DFT results

When full-Heusler Co₂MnGe (-3% biaxial strain in the (001) plane) is calculated with PET-OMat-S (machine-learned potential), the cell volume per atom is 11.5 A^3/atom. When Mg4IrPtAl2 (P-6m2) (-2% biaxial strain in the (0001) plane) is calculated with DFT (r2SCAN), the cell volume per atom is 17.1 A^3/atom. When ordered Bi₂Te₁.₅S₁.₅ (Cm) is calculated with PET-OMAD-S+D3(BJ) (machine-learned potential), the cell volume per atom is 27.7 A^3/atom. We ran DFT-LDA on Al₄Zn₃La₂Mg (P4̄m2) and found that its cell volume per atom is 19.7 A^3/atom. When MoLiNa₂O₃F₃ (R3) is calculated with DFT (r2SCAN), the cell volume per atom is 12.1 A^3/atom. We ran MACE-MPA-0 (machine-learned potential) on Sr2ZrIrO6 (C2/m) and found that its cell volume per atom is 13.5 A^3/atom. When RhPdBaGe₂ (F222) (at 1 GPa) is calculated with DFT (r2SCAN), the cell volume per atom is 21.6 A^3/atom. We ran SCAN on Sn₂LaKO₆ (P4/mmm) (+1.2% uniaxial strain along [100]) and found that its cell volume per atom is 13.4 A^3/atom.